Calculated properties

Compound & Space group & Theory & Result \\
\hline
In8Bi2AsP3 & Pm & r2SCAN+rVV10 & calculated band gap 0.00 eV \\
Lu-Co-Al compound LuCoAl2 & Cmcm & PET-OMat-S (machine-learned potential) & shear modulus (Hill average) 46.74 GPa; Young's modulus (Hill average) 120.6 GPa; Poisson's ratio (Hill average) 0.290; longitudinal speed of sound in a polycrystal 4.729 km/s; transverse speed of sound in a polycrystal 2.572 km/s; elastic Debye temperature 332.8 K \\